Calculated properties

Calculations on the GaP/AlP interface, (110) orientation, at the in-plane lattice constant of AlP with HSE06 with spin–orbit coupling yield a conduction band offset ΔEc (positive if lower in GaP) of -0.573 eV, a valence band offset ΔEv (positive if lower in AlP) of 0.622 eV, a theoretical bandgap of GaP of 2.20 eV and a theoretical bandgap of AlP of 2.25 eV. Measurements on the interface of AlP with GaP (zincblende) find a valence band offset of 0.55 eV (GaP's edge is the higher).
With HSE06 with spin–orbit coupling, we obtain for the InGaSb (In fraction 0.25)/In0.4375Al0.5625As0.5Sb0.5 interface, (001) orientation, at the in-plane lattice constant of GaSb a conduction band offset ΔEc (positive if lower in In0.25Ga0.75Sb) of 0.142 eV, a valence band offset ΔEv (positive if lower in In0.4375Al0.5625As0.5Sb0.5) of 0.576 eV, a theoretical bandgap of In0.25Ga0.75Sb of 0.400 eV and a theoretical bandgap of In0.4375Al0.5625As0.5Sb0.5 of 1.12 eV.
Calculations on the orthorhombic SrHfO3(010)/cubic BaSnO3(100) interface with r2SCAN+rVV10 with HSE06 band edges yield a valence band offset ΔEv (positive if lower in BaSnO3) of 0.0612 eV and a conduction band offset ΔEc (positive if lower in BaSnO3) of 3.22 eV.
With r2SCAN+rVV10 with HSE06 band edges, we obtain for the α-CaF2(111)/rhombohedral RbHoO2(10-14) interface (remark: 4f levels left out) a valence band offset ΔEv (positive if lower in RbHoO2) of -3.66 eV and a conduction band offset ΔEc (positive if lower in RbHoO2) of 0.772 eV.